{"compound": "B2 IrY (110)", "system": "film 9.6 angstroms in thickness", "method": "DFT (LDA)", "remark": "doubtful", "density of states within about 0.2 eV of the Fermi energy [states/eV per atom]": 0.529}
{"compound": "rock-salt ScN (110)", "space_group": "Fm-3m, No. 225", "system": "film 11.1 angstroms in thickness", "method": "DFT (LDA)", "density of states within about 0.2 eV of the Fermi energy [states/eV per atom]": 0.076}
{"compound": "rock-salt HfN", "space_group": "Fm-3m, No. 225", "method": "DFT-PBEsol", "density of states within about 0.2 eV of the Fermi energy [states/eV per atom]": 0.310, "⟨v_F⟩ [10⁵ m/s]": 10.74}
{"compound": "Pd", "system": "(311) slab, thickness of about 10 Å, with substitution of the outermost Pd by Co", "method": "DFT-PBEsol", "density of states within about 0.2 eV of the Fermi energy [states/eV per atom]": 1.494, "spin polarisation in the vicinity of the Fermi level [%]": -62.15, "maximum spin magnetic moment on a single atom [μ_B]": 2.190}
{"compound": "Al2PtCo (110)", "space_group": "P4/mmm, No. 123", "system": "film 4.2 angstroms in thickness", "method": "DFT (LDA)", "density of states within about 0.2 eV of the Fermi energy [states/eV per atom]": 0.653, "maximum spin magnetic moment on a single atom [μ_B]": 0.000}
{"compound": "NiRhAs", "space_group": "P4/nmm, No. 129", "method": "DFT-PBEsol", "density of states within about 0.2 eV of the Fermi energy [states/eV per atom]": 0.162}
{"compound": "GaInNAs", "space_group": "P3m1, No. 156", "method": "DFT-PBE", "density of states within about 0.2 eV of the Fermi energy [states/eV per atom]": 0.112}
{"compound": "WNbO4 (100)", "space_group": "P-421m, No. 113", "system": "film 4.9 angstroms in thickness", "method": "DFT-PBE", "density of states within about 0.2 eV of the Fermi energy [states/eV per atom]": 0.448}
{"compound": "HfZrN2", "space_group": "I41/amd", "system": "(001) surface, 4.6 Å film", "method": "DFT-PBE", "density of states within about 0.2 eV of the Fermi energy [states/eV per atom]": 0.512}
{"compound": "B27 TiSi (001)", "system": "film 9.9 angstroms in thickness", "method": "DFT-PBE", "density of states within about 0.2 eV of the Fermi energy [states/eV per atom]": 0.816}
{"compound": "L10 CuNi", "method": "DFT (LDA)", "density of states within about 0.2 eV of the Fermi energy [states/eV per atom]": 1.440, "⟨v_F⟩ [10⁵ m/s]": 2.488}
{"compound": "NiSi (010)", "space_group": "Pmmn, No. 59", "system": "film 6.5 angstroms in thickness", "method": "DFT (LDA)", "density of states within about 0.2 eV of the Fermi energy [states/eV per atom]": 0.347}
{"compound": "FeNaAs (100)", "space_group": "P4/nmm, No. 129", "system": "film 7.7 angstroms in thickness", "method": "WC", "remark": "doubtful", "density of states within about 0.2 eV of the Fermi energy [states/eV per atom]": 1.195}
{"compound": "NiPtTi2Si2 (100)", "space_group": "Pmn21, No. 31", "system": "film 7.4 angstroms in thickness", "method": "DFT-PBEsol", "density of states within about 0.2 eV of the Fermi energy [states/eV per atom]": 0.813}
{"compound": "Ag", "system": "(0001) film, about 10 Å thick, with Al for the outermost Ag", "method": "DFT-PBE", "density of states within about 0.2 eV of the Fermi energy [states/eV per atom]": 0.362}
{"compound": "Sn2TaS3Se3", "space_group": "Cm, No. 8", "system": "nanosheet, 2-layer", "method": "r2SCAN+D3(BJ)+SOC", "density of states within about 0.2 eV of the Fermi energy [states/eV per atom]": 0.195}
{"compound": "BiInAuNi2 (11-20)", "space_group": "P3m1, No. 156", "system": "film 4.4 angstroms in thickness", "method": "DFT-PBEsol", "density of states within about 0.2 eV of the Fermi energy [states/eV per atom]": 0.687}
{"compound": "Mo", "space_group": "Im-3m", "system": "(110) surface, 8.9 Å film", "method": "DFT-PBE", "density of states within about 0.2 eV of the Fermi energy [states/eV per atom]": 0.976}
{"compound": "CaSr3", "space_group": "Pm-3m", "system": "(111) surface, 6.8 Å film", "method": "DFT-PBE", "remark": "doubtful", "density of states within about 0.2 eV of the Fermi energy [states/eV per atom]": 1.246}
{"compound": "RhLaSi3 (100)", "space_group": "I4mm, No. 107", "system": "film 4.3 angstroms in thickness", "method": "DFT-PBE", "density of states within about 0.2 eV of the Fermi energy [states/eV per atom]": 0.667}
{"compound": "L10 PtPd (101)", "system": "film 6.7 angstroms in thickness", "method": "DFT-PBE", "density of states within about 0.2 eV of the Fermi energy [states/eV per atom]": 2.117}
{"compound": "CsCl-type WTa (110)", "system": "film 4.6 angstroms in thickness", "method": "DFT-r2SCAN", "density of states within about 0.2 eV of the Fermi energy [states/eV per atom]": 1.254}
{"compound": "Sn2CuPt (010)", "space_group": "Pnnm, No. 58", "system": "film 3.6 angstroms in thickness", "method": "DFT-PBE", "density of states within about 0.2 eV of the Fermi energy [states/eV per atom]": 0.444}
{"compound": "ZrHf2S5Te", "space_group": "Cm, No. 8", "method": "DFT (LDA)", "remark": "doubtful", "density of states within about 0.2 eV of the Fermi energy [states/eV per atom]": 0.113}